Calculated properties

PET-MAD-S 1.6 (machine-learned potential) run on Sr2SH2 (space group P-3m1) finished: elastic constant C44 = 38.17 GPa, Poisson's ratio (Hill average) = 0.191, longitudinal speed of sound in a polycrystal = 5.273 km/s, transverse speed of sound in a polycrystal = 3.258 km/s, elastic Debye temperature = 387.7 K
PBEsol run on Fe-Mn-Ni compound Fe12Mn3Ni (space group Pm-3m) finished: elastic constant C44 = 153.5 GPa, largest spin moment on one atom = 2.189 μB, Poisson's ratio (Hill average) = 0.311, longitudinal speed of sound in a polycrystal = 6.383 km/s, transverse speed of sound in a polycrystal = 3.343 km/s, elastic Debye temperature = 503.9 K
PET-MAD-S 1.6 (machine-learned potential) run on calcium tin oxide (Ca3Sn2O7) (space group I4/mmm) finished: elastic constant C44 = 72.74 GPa, Poisson's ratio (Hill average) = 0.262, longitudinal speed of sound in a polycrystal = 7.240 km/s, transverse speed of sound in a polycrystal = 4.114 km/s, elastic Debye temperature = 573.4 K
PBEsol run on Li-Pt-Sn compound LiPtSn (space group F-43m) finished: elastic constant C44 = 15.50 GPa, Poisson's ratio (Hill average) = 0.418, longitudinal speed of sound in a polycrystal = 3.444 km/s, transverse speed of sound in a polycrystal = 1.293 km/s, elastic Debye temperature = 163.1 K
r2SCAN run on Cr4AgZnSe8 (space group F-43m) finished: elastic constant C44 = 24.50 GPa, largest spin moment on one atom = 3.028 μB, Poisson's ratio (Hill average) = 0.367, longitudinal speed of sound in a polycrystal = 4.301 km/s, transverse speed of sound in a polycrystal = 1.974 km/s, elastic Debye temperature = 238.8 K
MACE-MPA-0 (machine-learned potential) run on TlYbS2 (space group P63/mmc), on the lattice of CsYbS2 finished: elastic constant C44 = 6.42 GPa, Poisson's ratio (Hill average) = 0.277, longitudinal speed of sound in a polycrystal = 1.978 km/s, transverse speed of sound in a polycrystal = 1.099 km/s, elastic Debye temperature = 116.1 K
PET-MAD-S 1.6 (machine-learned potential) run on TiIrRhAl (space group I-4m2) finished: elastic constant C44 = 98.22 GPa, Poisson's ratio (Hill average) = 0.304, longitudinal speed of sound in a polycrystal = 5.448 km/s, transverse speed of sound in a polycrystal = 2.890 km/s, elastic Debye temperature = 396.8 K
LDA run on lithium niobium ruthenium germanide (LiNbRuGe) (space group F-43m) finished: elastic constant C44 = 122.7 GPa, Poisson's ratio (Hill average) = 0.305, longitudinal speed of sound in a polycrystal = 6.062 km/s, transverse speed of sound in a polycrystal = 3.211 km/s, elastic Debye temperature = 448.4 K
SevenNet-0 (machine-learned potential) run on CsGeF3 (space group R3c) finished: elastic constant C44 = 6.76 GPa, Poisson's ratio (Hill average) = 0.289, longitudinal speed of sound in a polycrystal = 2.326 km/s, transverse speed of sound in a polycrystal = 1.267 km/s, elastic Debye temperature = 147.8 K
MACE-MPA-0 (machine-learned potential) run on BeCd2Se2Te (space group P3m1) finished: elastic constant C44 = 14.71 GPa, Poisson's ratio (Hill average) = 0.330, longitudinal speed of sound in a polycrystal = 3.751 km/s, transverse speed of sound in a polycrystal = 1.889 km/s, elastic Debye temperature = 209.2 K
PET-OMat-S (machine-learned potential) run on Nb2MnRu3 (space group P4/mmm) (remark: not the ground state) finished: elastic constant C44 = 77.26 GPa, Poisson's ratio (Hill average) = 0.334, longitudinal speed of sound in a polycrystal = 5.596 km/s, transverse speed of sound in a polycrystal = 2.793 km/s, elastic Debye temperature = 374.5 K
PET-OMAD-S (machine-learned potential) run on In4AsSb3 (space group I-42m) finished: elastic constant C44 = 27.83 GPa, Poisson's ratio (Hill average) = 0.294, Vickers hardness (empirical estimate) = 3.142 GPa, longitudinal speed of sound in a polycrystal = 3.547 km/s, transverse speed of sound in a polycrystal = 1.915 km/s, elastic Debye temperature = 198.6 K
rVV10 run on C4H12Br2CuN20 (space group P4nc), using the C4H12Cl2CuN20 cell parameters finished: elastic constant C44 = 8.53 GPa, largest spin moment on one atom = 0.635 μB, Poisson's ratio (Hill average) = 0.357, longitudinal speed of sound in a polycrystal = 4.269 km/s, transverse speed of sound in a polycrystal = 2.012 km/s, elastic Debye temperature = 311.9 K
PET-OMAD-S (machine-learned potential) run on Rh-Zn-Al compound Rh5Zn4Al (space group P4/mmm) finished: elastic constant C44 = 114.0 GPa, Poisson's ratio (Hill average) = 0.300, longitudinal speed of sound in a polycrystal = 5.481 km/s, transverse speed of sound in a polycrystal = 2.930 km/s, elastic Debye temperature = 413.3 K
SevenNet-l3i5 (machine-learned potential) run on mercury zirconium fluoride (HgZrF6) (space group P-31c) finished: elastic constant C44 = 16.38 GPa, Poisson's ratio (Hill average) = 0.114, longitudinal speed of sound in a polycrystal = 2.251 km/s, transverse speed of sound in a polycrystal = 1.486 km/s, elastic Debye temperature = 184.4 K
r2SCAN run on BaMoPO6 (space group P312) finished: elastic constant C44 = 36.82 GPa, largest spin moment on one atom = 0.836 μB, Poisson's ratio (Hill average) = 0.327, longitudinal speed of sound in a polycrystal = 6.080 km/s, transverse speed of sound in a polycrystal = 3.081 km/s, elastic Debye temperature = 429.9 K
SevenNet-l3i5 (machine-learned potential) run on ZrNbCoSi2 (space group I-4m2) finished: elastic constant C44 = 54.54 GPa, Poisson's ratio (Hill average) = 0.364, longitudinal speed of sound in a polycrystal = 5.992 km/s, transverse speed of sound in a polycrystal = 2.769 km/s, elastic Debye temperature = 369.6 K
PET-OMAD-S (machine-learned potential) run on ordered Cd0.2Hg0.4Zn0.4S (space group R3m) finished: elastic constant C44 = 17.92 GPa, Poisson's ratio (Hill average) = 0.356, longitudinal speed of sound in a polycrystal = 3.909 km/s, transverse speed of sound in a polycrystal = 1.847 km/s, elastic Debye temperature = 218.7 K
PBEsol run on KCoO2 (space group R-3m) finished: elastic constant C44 = 71.26 GPa, Poisson's ratio (Hill average) = 0.254, longitudinal speed of sound in a polycrystal = 7.208 km/s, transverse speed of sound in a polycrystal = 4.142 km/s, elastic Debye temperature = 618.4 K
SevenNet-l3i5 (machine-learned potential) run on V-Rh compound VRh7 (space group P-6m2) finished: elastic constant C44 = 56.76 GPa, Poisson's ratio (Hill average) = 0.364, longitudinal speed of sound in a polycrystal = 5.580 km/s, transverse speed of sound in a polycrystal = 2.578 km/s, elastic Debye temperature = 358.9 K
PBEsol run on Ga6P2AsSb3 (space group P3m1), using the Al6P2AsSb3 cell parameters finished: elastic constant C44 = 29.17 GPa, Poisson's ratio (Hill average) = 0.237, longitudinal speed of sound in a polycrystal = 4.539 km/s, transverse speed of sound in a polycrystal = 2.663 km/s, elastic Debye temperature = 300.2 K
HSE06 run on Rh-Co-Ru-Al compound RhCo2Ru2Al5 (space group P4/mmm) finished: elastic constant C44 = 133.8 GPa, Poisson's ratio (Hill average) = 0.235, longitudinal speed of sound in a polycrystal = 7.232 km/s, transverse speed of sound in a polycrystal = 4.255 km/s, elastic Debye temperature = 606.9 K
HSE06 run on titanium chromium aluminum carbide (TiCr2AlC2) (space group P63/mmc) (remark: doubtful) finished: elastic constant C44 = 95.40 GPa, Poisson's ratio (Hill average) = 0.212, longitudinal speed of sound in a polycrystal = 8.048 km/s, transverse speed of sound in a polycrystal = 4.867 km/s, elastic Debye temperature = 709.5 K
PET-OMat-S (machine-learned potential) run on Ti-Ni-Pb compound TiNi6Pb (space group P4/mmm), using the TiNi6Ge cell parameters finished: elastic constant C44 = 118.0 GPa, Poisson's ratio (Hill average) = 0.332, longitudinal speed of sound in a polycrystal = 5.946 km/s, transverse speed of sound in a polycrystal = 2.983 km/s, elastic Debye temperature = 441.2 K
PET-OMat-S (machine-learned potential) run on Pd-Co-In compound PdCoIn4 (space group P4/mmm) finished: elastic constant C44 = 19.76 GPa, Poisson's ratio (Hill average) = 0.385, longitudinal speed of sound in a polycrystal = 3.578 km/s, transverse speed of sound in a polycrystal = 1.549 km/s, elastic Debye temperature = 188.2 K
PET-MAD-S 1.6 (machine-learned potential) run on tungsten niobium aluminum nitride (W3NbAl2N2) (space group P3m1) finished: elastic constant C44 = 142.3 GPa, Poisson's ratio (Hill average) = 0.261, longitudinal speed of sound in a polycrystal = 5.780 km/s, transverse speed of sound in a polycrystal = 3.286 km/s, elastic Debye temperature = 464.0 K
PET-OMat-S (machine-learned potential) run on Ba4Zn6TlInSn8 (space group I-42m) finished: elastic constant C44 = 24.12 GPa, Poisson's ratio (Hill average) = 0.326, longitudinal speed of sound in a polycrystal = 3.037 km/s, transverse speed of sound in a polycrystal = 1.544 km/s, elastic Debye temperature = 169.5 K
MACE-MPA-0 (machine-learned potential) run on Sn-Pt-Ni compound SnPtNi6 (space group P4/mmm) finished: elastic constant C44 = 109.3 GPa, Poisson's ratio (Hill average) = 0.306, longitudinal speed of sound in a polycrystal = 5.216 km/s, transverse speed of sound in a polycrystal = 2.757 km/s, elastic Debye temperature = 394.6 K
PBEsol run on CuScSeTe (space group R3m) finished: elastic constant C44 = 1.16 GPa, Poisson's ratio (Hill average) = 0.454
SevenNet-l3i5 (machine-learned potential) run on CsKTeF6 (space group P312) finished: elastic constant C44 = 7.36 GPa, Poisson's ratio (Hill average) = 0.341, longitudinal speed of sound in a polycrystal = 3.007 km/s, transverse speed of sound in a polycrystal = 1.476 km/s, elastic Debye temperature = 170.2 K
BEEF-vdW run on B2 LaIn finished: elastic constant C44 = 38.28 GPa, Poisson's ratio (Hill average) = 0.300, longitudinal speed of sound in a polycrystal = 3.355 km/s, transverse speed of sound in a polycrystal = 1.792 km/s, elastic Debye temperature = 188.6 K
PET-OMAD-S (machine-learned potential) run on Sr-Ir-Pt-In compound Sr2IrPt3In4 (space group P-4m2), using the Sr2IrPt3Al4 cell parameters finished: elastic constant C44 = 17.43 GPa, Poisson's ratio (Hill average) = 0.455, longitudinal speed of sound in a polycrystal = 4.077 km/s, transverse speed of sound in a polycrystal = 1.166 km/s, elastic Debye temperature = 148.3 K